Simulation summary

formula & symmetry & system & functional & remark & result \\
\hline
NbMo3S8 & Cm, no. 8 & - & r2SCAN+D3(BJ) & - & unit cell dimension a 12.17 angstrom; b 3.224 angstrom; unit-cell parameter c 11.16 angstrom; ρ 4.888 g/cm3; average nearest-neighbor distance 2.404 angstrom; conventional unit-cell parameter β 98.81 ° \\
Sr2Ni5PdSn & Cm & - & HSE06 hybrid DFT & - & computed energy gap 0.00 eV \\
CaRuCoSi2 & I-4m2, no. 119 & - & r2SCAN+rVV10 & - & DOS within ~0.4 eV of EF 0.474 states/eV per atom \\
CaNiCN & P4/nmm & (100) surface, 6.8 Å film & MACE-MPA-0 (machine-learned potential) & - & surface energy γ 1.08 J m⁻² \\
(11-20) Mg3Y4Bi surface & R-3m, no. 166 & 13.3 Å film & PET-OMAD-S (machine-learned potential) & - & surface energy γ 0.84 J m⁻² \\
Nb2CSe2 & P-3m1, no. 164 & two-dimensional crystal, 2 layers & DFT-LDA & - & work function Φ 5.34 eV \\
(100) Fe3PtNi2 surface & Cmmm, no. 65 & 7.2 Å film & MACE-MPA-0 (machine-learned potential) & - & surface energy γ 2.25 J m⁻² \\
Cd2ZnSe3 & Imm2, no. 44 & arsenic-for-selenium substitution (next to 2 Cd and 2 Zn), 1 in 15 & HSE06 hybrid DFT & doubtful: it includes the strain energy of another functional's geometry & substitutional energy 2.57 eV \\
Pd3In2Sb & - & (110) film, about 12 Å thick (on the ordered crystal's own axes), with Tl for the outermost In & MS-PBEl & - & work function Φ 4.24 eV \\
Hf7Zr3 & Immm & (100) surface, 9.6 Å film & HSEsol & - & DOS within ~0.2 eV of EF 0.933 states/eV per atom \\
TaIr & Pmma & (100) surface, 13.7 Å film & r2SCAN meta-GGA & - & surface energy γ 2.38 J m⁻² \\
Pd2AuBi & - & (110)-oriented film, about 9 Å thick, with Pt for the outermost Au & DFT-LDA & doubtful & DOS within ~0.2 eV of EF 0.467 states/eV per atom \\
Y3Au4Si4 & Immm, no. 71 & neutral silicon-on-gold antisite defect (4-fold site), 33-atom cell, from the pure elements & HSE06 hybrid DFT & doubtful: it includes the strain energy of another functional's geometry & ΔEf 0.97 eV \\
Ba2Bi2O2Te3 & C2/m, no. 12 & - & r2SCAN meta-GGA & - & cell volume per atom 30.7 Å³/atom \\
Sr3IrO6 & R-3, no. 148 & sulfur-for-oxygen substitution (site 1 of 2), 1 in 24 & r2SCAN meta-GGA & not the ground state & net μ_spin per cell 12 μB; maximum site-projected spin moment 1.398 μB \\
Au2AgZn4 & R-3m & (10-11) surface, 11.1 Å film & HSE06 hybrid DFT & - & DOS within ~0.2 eV of EF 0.254 states/eV per atom \\